Computed values

Formula	Symmetry	Method	Result
VMn6Ga3	P21/m	r²SCAN	magnetisation 0.92 T; spin polarisation at Fermi level -33 %
Na3PaNp2Se6	C2/m	r2SCAN+rVV10	magnetisation 0.37 T; spin polarisation at Fermi level 100 %
SrCa7Mn5Ti3O24	Cm	r2SCAN+U	magnetisation 0.081 T
Cs4LaU3Se8	R-3m	r2SCAN+rVV10	magnetisation 0.19 T; spin polarisation at Fermi level 100 %
BaFePoO6	C2	r2SCAN+U	magnetisation 0.33 T
Pd3PtAu	P21/c	r²SCAN	magnetisation 0.20 T; spin polarisation at Fermi level -51 %
Na2InNpCl6	R3	r2SCAN+rVV10	magnetisation 0.17 T
Na3ThTi2Te6	C2/m	r2SCAN+rVV10	magnetisation 0.10 T
V3FePt12	P4/mmm	r²SCAN	magnetisation 0.45 T; spin polarisation at Fermi level 42 %
Na2Li3IrO6	C2/m	r²SCAN	magnetisation 0.19 T; spin polarisation at Fermi level 100 %
Fe3Sb	Fm-3m	r²SCAN	magnetisation 1.57 T; spin polarisation at Fermi level -51 %
PuPt4Au	F-43m	r²SCAN	magnetisation 0.47 T; spin polarisation at Fermi level 46 %
Sc3TaCo4	P4/mmm	r²SCAN	magnetisation 0.22 T; spin polarisation at Fermi level 65 %
La4PtSi3	Pmm2	r²SCAN	magnetisation 0.062 T; spin polarisation at Fermi level -15 %
Eu3AuO6	P-1	r²SCAN	magnetisation 1.47 T
Rh5Pt12Ag	C2/m	r²SCAN	magnetisation 0.41 T; spin polarisation at Fermi level 4 %
Sc12MgFe6	Im-3	r²SCAN	magnetisation 0.22 T; spin polarisation at Fermi level -9 %
MgCo6Ga6	Immm	r²SCAN	magnetisation 0.61 T; spin polarisation at Fermi level -41 %
Na3Li3Ti2F12	P-1	r2SCAN+U	magnetisation 0.098 T
K3SrPu2O9	Cm	r2SCAN+U	magnetisation 0.048 T
KMnTe2	I-4m2	r2SCAN+rVV10	magnetisation 0.36 T; spin polarisation at Fermi level 100 %
LaCo9Si4	I4/mcm	r²SCAN	magnetisation 0.68 T; spin polarisation at Fermi level 45 %
RaPuBr6	R-3	r2SCAN+rVV10	magnetisation 0.15 T
PuCuPF	P4/nmm	r²SCAN	magnetisation 0.94 T; spin polarisation at Fermi level 79 %